| Formula | Space group | Case | Method | Remark | Change in the relaxed work of separation per F atom (its segregation energy from the crystal to the new surface, negative if it embrittles) [eV] | Relative change in the relaxed work of separation (from the pure crystal's) [%] | Relaxed work of separation (both faces together) [J/m²] |
|---|---|---|---|---|---|---|---|
| TaN | P-6m2 | cleavage through a sheet of F on N sites in the (10-10) plane, WC-type structure, 2.95 F per nm² or 1 per 4 primitive cells of the plane, neutral cell, cut between atomic planes 1.70 Å apart, with N outermost on one side and Ta on the other | r2SCAN+rVV10 on r2SCAN geometries | not checked against measurements; r2SCAN probably overstates the clean faces' magnetism; the clean faces are a reconstruction, which may need heat to form | -4.89 | -46.9 | 2.62 |